{"formula": "YFe8Al4", "sg": "I4/mmm", "xc": "r2SCAN", "magnetisation [T]": 1.21, "spin polarisation at Fermi level [%]": -27}
{"formula": "Sr2NiPtO6", "sg": "P21/c", "xc": "r2SCAN+U", "magnetisation [T]": 0.38, "spin polarisation at Fermi level [%]": -100}
{"formula": "C7H11NNiO8", "sg": "P-1", "xc": "r2SCAN+U+rVV10", "magnetisation [T]": 0.094}
{"formula": "TiWMoMn", "sg": "F-43m", "xc": "r2SCAN", "magnetisation [T]": 0.14, "spin polarisation at Fermi level [%]": -61}
{"formula": "MnPt15Zn4", "sg": "P4/mmm", "xc": "r2SCAN", "magnetisation [T]": 0.16, "spin polarisation at Fermi level [%]": 3}
{"formula": "TiAu2Zn", "sg": "P4/mmm", "xc": "r2SCAN", "magnetisation [T]": 0.19, "spin polarisation at Fermi level [%]": 35}
{"formula": "Ca6GaSb2", "sg": "P-62m", "xc": "r2SCAN+rVV10", "magnetisation [T]": 0.042, "spin polarisation at Fermi level [%]": 97}
{"formula": "K2Ni(CO3)2·4H2O", "sg": "P21/c", "xc": "r2SCAN+U+rVV10", "magnetisation [T]": 0.10}
{"formula": "C17H13ClCuN2O6", "sg": "P-1", "xc": "r2SCAN+rVV10", "magnetisation [T]": 0.029}
{"formula": "FrRbAg2F5", "sg": "P4/mmm", "xc": "r2SCAN", "magnetisation [T]": 0.016, "spin polarisation at Fermi level [%]": -13}
{"formula": "CuPtF6", "sg": "P-1", "xc": "r2SCAN", "magnetisation [T]": 0.12}
{"formula": "TiTa2Rh3", "sg": "Cmmm", "xc": "r2SCAN", "magnetisation [T]": 0.021, "spin polarisation at Fermi level [%]": 5}
{"formula": "Zr5CoSn3", "sg": "P63/mcm", "xc": "r2SCAN", "magnetisation [T]": 0.052, "spin polarisation at Fermi level [%]": -6}
{"formula": "K2SrPuF8", "sg": "I-4m2", "xc": "r2SCAN+U", "magnetisation [T]": 0.24}
{"formula": "Na2LiNpI6", "sg": "R3", "xc": "r2SCAN+U", "magnetisation [T]": 0.12}
{"formula": "CrRh8", "sg": "I4/mmm", "xc": "r2SCAN", "magnetisation [T]": 0.025, "spin polarisation at Fermi level [%]": 6}
{"formula": "SrEuAuBi", "sg": "F-43m", "xc": "r2SCAN+rVV10", "magnetisation [T]": 0.68, "spin polarisation at Fermi level [%]": 100}
{"formula": "C12H36Cl2MoP4", "sg": "I-42m", "xc": "r2SCAN+rVV10", "magnetisation [T]": 0.044}
{"formula": "KNpO3", "sg": "Pnma", "xc": "r2SCAN", "magnetisation [T]": 0.29}
{"formula": "K3NpV2Se6", "sg": "C2/m", "xc": "r2SCAN+rVV10", "magnetisation [T]": 0.31, "spin polarisation at Fermi level [%]": 100}
{"formula": "CaLaCo4", "sg": "R3m", "xc": "r2SCAN", "magnetisation [T]": 0.58, "spin polarisation at Fermi level [%]": -37}
{"formula": "Ca3Cu3(PO4)4", "sg": "P21/c", "xc": "r2SCAN+U", "magnetisation [T]": 0.037}
{"formula": "Tl5U2Br12", "sg": "C2/m", "xc": "r2SCAN+U", "magnetisation [T]": 0.075, "spin polarisation at Fermi level [%]": 100}
{"formula": "Rb4FeSe4", "sg": "P42/nmc", "xc": "r2SCAN+rVV10", "magnetisation [T]": 0.15, "spin polarisation at Fermi level [%]": 100}
{"formula": "Y3Sc3IrSi2", "sg": "P-62m", "xc": "r2SCAN", "magnetisation [T]": 0.078, "spin polarisation at Fermi level [%]": 75}
{"formula": "Rb4CeY3Te8", "sg": "R-3m", "xc": "r2SCAN+rVV10", "magnetisation [T]": 0.019}
{"formula": "BaFe(AsO4)2", "sg": "C2", "xc": "r2SCAN+U", "magnetisation [T]": 0.41}
{"formula": "Fe4Ni7Rh", "sg": "P-1", "xc": "r2SCAN", "magnetisation [T]": 1.51, "spin polarisation at Fermi level [%]": -58}
{"formula": "TlCu2F4", "sg": "C2/c", "xc": "r2SCAN", "magnetisation [T]": 0.11, "spin polarisation at Fermi level [%]": -100}
{"formula": "V3Fe2", "sg": "P4/mmm", "xc": "r2SCAN", "magnetisation [T]": 0.24, "spin polarisation at Fermi level [%]": 15}
{"formula": "CuZnCr4Te8", "sg": "F-43m", "xc": "r2SCAN+rVV10", "magnetisation [T]": 0.38, "spin polarisation at Fermi level [%]": 42}
{"formula": "C11H10Cl2N2NiO", "sg": "P-1", "xc": "r2SCAN+rVV10", "magnetisation [T]": 0.081}